First-principles data

| compound | symmetry | functional | E_f [eV per atom] |
|---|---|---|---|
| BaIn2P2 | No. 194 | r2SCAN | -0.77 |